According to HSE06@PBE, a two-dimensional crystal of ordered HfS₀.₅Se₁.₅ has a computed band gap of 1.48 eV. According to DFT (PBEsol), ScHf2V (space group Pmm2) has a computed band gap of 0.00 eV.